formula & space group & case & functional & remark & result \\
\hline
cubic perovskite O$_{3}$SrTi & - & Rh$_{\mathrm{Sr}}$ & r2SCAN & - & distance between Rh and its nearest neighbor O in the +3 charge state 1.94 Å; displacement of Rh from the lattice site in charge state +3 0.94 Å; distance between Rh and its nearest neighbor O in the +2 charge state 1.92 Å; displacement of Rh from the lattice site in charge state +2 1.04 Å; distance between Rh and its nearest neighbor O in the +1 charge state 1.93 Å; displacement of Rh from the lattice site in charge state +1 1.03 Å \\
wurtzite BeO & - & Rh$_{\mathrm{Be}}$ & HSE06 & - & distance between Rh and its nearest neighbor O in the +3 charge state 1.80 Å; displacement of Rh from the lattice site in charge state +3 0.27 Å; distance between Rh and its nearest neighbor O in the +2 charge state 1.87 Å; displacement of Rh from the lattice site in charge state +2 0.29 Å; distance between Rh and its nearest neighbor O in the +1 charge state 1.94 Å; displacement of Rh from the lattice site in charge state +1 0.26 Å \\
rhombohedral LaAlO3 & R-3c & Rh on La's site & DD-RSH-CAM & - & distance between Rh and its nearest neighbor O in the +4 charge state 1.74 Å; displacement of Rh from the lattice site in charge state +4 0.92 Å; distance between Rh and its nearest neighbor O in the +3 charge state 1.78 Å; displacement of Rh from the lattice site in charge state +3 0.91 Å; distance between Rh and its nearest neighbor O in the +2 charge state 1.77 Å; displacement of Rh from the lattice site in charge state +2 0.91 Å \\
tetragonal HfO$_{2}$ & P4$_{2}$/nmc & Rh$_{\mathrm{Hf}}$ & HSE06 & this charge state isn't settled & distance between Rh and its nearest neighbor O in the -3 charge state 1.99 Å; displacement of Rh from the lattice site in charge state -3 1.18 Å \\